Cu2Ag (P-3m1) by LDA => DOS near EF (about ±0.2 eV) 0.291 states/eV per atom, average Fermi velocity 11.24 10⁵ m/s
beta-LiAl (Fd-3m), (110) surface, 11.2 Å film by r²SCAN+D3(BJ) => DOS near EF (about ±0.2 eV) 0.229 states/eV per atom
titanium arsenide (P63/mmc), (11-20) surface plane, film thickness 5.5 Å by r²SCAN+rVV10 => DOS near EF (about ±0.2 eV) 0.609 states/eV per atom
Sn4CuAu3 (C2/m), (100) surface plane, film thickness 11.0 Å by GGA-PBE => DOS near EF (about ±0.2 eV) 0.519 states/eV per atom
L12 SnMg3, (111) surface plane, film thickness 10.3 Å by GGA-PBEsol (remark: doubtful) => DOS near EF (about ±0.2 eV) 0.410 states/eV per atom
Ni3Pt, (111)-oriented film, t ≈ 8 Å, outermost Pt atoms replaced with Ge by r²SCAN => DOS near EF (about ±0.2 eV) 0.828 states/eV per atom, spin polarisation in the vicinity of the Fermi level -48.53 %, maximum site-projected spin moment 0.777 μB
AlB2-type tantalum diboride, (11-20) surface plane, film thickness 7.7 Å by GGA-PBEsol => DOS near EF (about ±0.2 eV) 0.238 states/eV per atom
copper(II) selenide (P4/nmm), two-dimensional (2D) nanosheet, 2 ML by revPBE+D3(BJ) => DOS near EF (about ±0.2 eV) 0.732 states/eV per atom
nickel monosilicide (Pmmn), (010) surface plane, film thickness 16.4 Å by r²SCAN => DOS near EF (about ±0.2 eV) 0.288 states/eV per atom
Heusler GaPd2Li (Fm-3m), (110) surface plane, film thickness 4.2 Å by GGA-PBEsol => DOS near EF (about ±0.2 eV) 0.367 states/eV per atom
CuAl (P-6m2), (11-20) surface plane, film thickness 5.5 Å by LDA => DOS near EF (about ±0.2 eV) 0.486 states/eV per atom
rock-salt HfN (Fm-3m), (001) surface, 6.8 Å film by WC+SOC => DOS near EF (about ±0.2 eV) 0.303 states/eV per atom
NbTiSi4 (F222), (110) surface plane, film thickness 6.3 Å by LDA => DOS near EF (about ±0.2 eV) 0.652 states/eV per atom
rutile vanadium dioxide (P42/mnm), (001) surface plane, film thickness 4.2 Å by GGA-PBE => DOS near EF (about ±0.2 eV) 0.299 states/eV per atom, spin polarisation in the vicinity of the Fermi level 99.45 %, maximum site-projected spin moment 0.899 μB
Fe (Fm-3m), (001) surface, 8.5 Å film by GGA-PBE (remark: doubtful) => DOS near EF (about ±0.2 eV) 2.245 states/eV per atom
SnCu2Ag (Cmcm), (001) surface plane, film thickness 8.8 Å by LDA => DOS near EF (about ±0.2 eV) 0.295 states/eV per atom